Computed values

| Compound | Space group | Theory | Result |
|---|---|---|---|
| monoclinic LiLa(CO3)2 | C2/c, monoclinic | r2SCAN | electron density of states mass 14 m_e; effective density of conduction states at 300 K 1.3e+21 per cm³; distance to the next conduction band 0.00 eV; hole mass 7.1 m_e; hole density of states mass 11 m_e; effective density of valence states at 300 K 9e+20 per cm³ |
| orthorhombic MgZn | Cmcm, orthorhombic | r2SCAN | bulk modulus 57 GPa |
| monoclinic Y2AgAl3 | Cm, monoclinic | r2SCAN | field gradient Vzz (Ag) 5.06 ×10²¹ V/m²; field gradient's asymmetry (Ag) 0.51 |
| triclinic V5O9 | P1, triclinic | r2SCAN+U | elastic constant (C11) 329 GPa; elastic constant (C12) 146 GPa; elastic constant (C13) 135 GPa; elastic constant (C22) 353 GPa; elastic constant (C23) 118 GPa; elastic constant (C33) 341 GPa |